Simulation summary

r2SCAN meta-GGA gives Cu21SiGe2 (Immm) a mean nearest-neighbour (NN) distance of germanium for a coordination number of 12 of 2.565 Å.
r2SCAN meta-GGA predicts that Ta8Ga2AlGeC4 (Imm2) has a mean nearest-neighbour (NN) distance of germanium for a coordination number of 12 of 2.951 Å.